First-principles data

With DD-PBE0 on HSE06 geometries, we obtain for the Ag_i defect in 4H-CSi (4H polytype, charge 0, spin 1/2, about Cs symmetry, nucleus: Si with 4 C at 1.85 to 1.91 Å and 1 Si at 2.44 Å, 2.44 Å from the atom with the most spin) (remark: this charge is never the stable one) an atomic spin population (Voronoi partitioning) of 0.045 electrons. With HSE06, we obtain for the Cu_i-Y_Hf complex in baddeleyite-type HfO2 (charge +1, spin 1/2, about C1 symmetry, nucleus: Hf with 7 O at 2.05 to 2.23 Å and 1 Cu at 2.55 Å, 2.55 Å from the atom with the most spin) an atomic spin population (Voronoi partitioning) of -0.006 electrons and an atomic d spin population ρd (PAW sphere) of -0.005 electrons. Calculations on the Cr_i-Ga_Si complex in Si (charge +1, spin 2, about Cs symmetry, nucleus: Si with 4 Si at 2.33 to 2.41 Å and 1 Cr at 2.54 Å, 2.54 Å from the atom with the most spin) with PBEsol on HSE06 geometries yield an atomic spin population (Voronoi partitioning) of 0.089 electrons.